compound	symmetry	case	functional	computed VBM–CBM gap [eV]
CdMgSe2	R3m, #160	using the MgZnSe2 cell parameters	DD-PBE0+SOC	2.75
Al2B3Ga2P7	Imm2, #44	-	HSE06	1.27